Within r2SCAN, a neutral palladium vacancy defect (Vac_Pd) (next to 4 Cu and 4 Ni) in tetragonal Cu2NiPd3 (P4/mmm) (simulation box of 24 atoms) is found to have a near-Fermi-level density of states (DOS, window half-width ≈ 0.4 eV) of 0.852 states/eV per atom, a spin polarization ratio near the Fermi energy of -49.94 %, a net spin magnetization integrated over the cell of 5.443 μB and a largest local magnetic moment (spin contribution) of 1.027 μB.